Computed values

TaNbO4 (Cmmm), at 10 GPa
functional: DFT-PBEsol
average volume per atom: 11.3 Å³/atom